Calculated properties

Calculations on Sr4ZnIn3 [No. 123] with DFT (r2SCAN) yield a CIE L* of 82, an a* value of 0.00, a b* (CIELAB color) of -1 and a CIELAB chroma of 1. With DFT (r2SCAN), we obtain for TaNi2Ir [No. 38] a CIE L* of 81, an a* value of -1, a b* (CIELAB color) of 1 and a CIELAB chroma of 1. With DFT (r2SCAN), we obtain for Mg3Zr2Ti2 [Cmmm] a CIE L* of 87, an a* value of -1, a b* (CIELAB color) of 0.00 and a CIELAB chroma of 1. With DFT (r2SCAN), we obtain for CuAg2Al6 [No. 71] a CIE L* of 71, an a* value of -1, a b* (CIELAB color) of -23 and a CIELAB chroma of 23. With r²SCAN+rVV10, we obtain for GeAs [R-3m] a CIE L* of 69, an a* value of 2, a b* (CIELAB color) of -5 and a CIELAB chroma of 5. Calculations on Y3Ni4Si4 [Immm] with DFT (r2SCAN) yield a CIE L* of 74, an a* value of 2, a b* (CIELAB color) of -2 and a CIELAB chroma of 3. With r²SCAN+rVV10, we obtain for BaAu2Bi2 [No. 139] a CIE L* of 73, an a* value of 8, a b* (CIELAB color) of 3 and a CIELAB chroma of 8. Calculations on AgIn6Sn [No. 2] with DFT (r2SCAN) yield a CIE L* of 92, an a* value of 1, a b* (CIELAB color) of 0.00 and a CIELAB chroma of 1. Calculations on ScCu4Au [No. 216] with DFT (r2SCAN) yield a CIE L* of 79, an a* value of -1, a b* (CIELAB color) of 0.00 and a CIELAB chroma of 1. Calculations on Sc4CuAu3 [No. 166] with DFT (r2SCAN) yield a CIE L* of 64, an a* value of 17, a b* (CIELAB color) of 8 and a CIELAB chroma of 18. Calculations on MgZr6Sb2 [No. 189] with DFT (r2SCAN) yield a CIE L* of 77, an a* value of 0.00, a b* (CIELAB color) of 6 and a CIELAB chroma of 6. With DFT (r2SCAN), we obtain for Ni3Pt [No. 123] a CIE L* of 86, an a* value of 1, a b* (CIELAB color) of 2 and a CIELAB chroma of 2. Calculations on MgGa2Sn2 [No. 127] with DFT (r2SCAN) yield a CIE L* of 93, an a* value of 0.00, a b* (CIELAB color) of -1 and a CIELAB chroma of 1. With DFT (r2SCAN), we obtain for YMg4Ga2 [P42/mnm] a CIE L* of 83, an a* value of -1, a b* (CIELAB color) of 4 and a CIELAB chroma of 4. With DFT (r2SCAN), we obtain for ScZrPd2 [No. 225] a CIE L* of 77, an a* value of 4, a b* (CIELAB color) of 35 and a CIELAB chroma of 35. Calculations on ScZr2Si2 [No. 127] with DFT (r2SCAN) yield a CIE L* of 76, an a* value of 1, a b* (CIELAB color) of 5 and a CIELAB chroma of 5. Calculations on CuNi5S8 [No. 216] with DFT (r2SCAN) yield a CIE L* of 76, an a* value of 2, a b* (CIELAB color) of 2 and a CIELAB chroma of 3. Calculations on TiCo2Zn [No. 123] with DFT (r2SCAN) yield a CIE L* of 79, an a* value of 2, a b* (CIELAB color) of 3 and a CIELAB chroma of 4. Calculations on La4IrSn [No. 15] with DFT (r2SCAN) yield a CIE L* of 78, an a* value of 0.00, a b* (CIELAB color) of 5 and a CIELAB chroma of 5. Calculations on Sc2ZrS3 [P63/mmc] with DFT (r2SCAN) yield a CIE L* of 82, an a* value of -1, a b* (CIELAB color) of 14 and a CIELAB chroma of 14. Calculations on Zr2Te3 [R-3] with r²SCAN+rVV10 yield a CIE L* of 66, an a* value of 3, a b* (CIELAB color) of 2 and a CIELAB chroma of 4. With DFT (r2SCAN), we obtain for Ca2MgPt2Ga3 [No. 8] a CIE L* of 76, an a* value of 5, a b* (CIELAB color) of 1 and a CIELAB chroma of 5. With DFT (r2SCAN), we obtain for Hf4PdN2 [No. 63] a CIE L* of 74, an a* value of 0.00, a b* (CIELAB color) of 5 and a CIELAB chroma of 5. Calculations on Ca5Ni2Sb [I4/mcm] with DFT (r2SCAN) yield a CIE L* of 70, an a* value of 1, a b* (CIELAB color) of 3 and a CIELAB chroma of 3.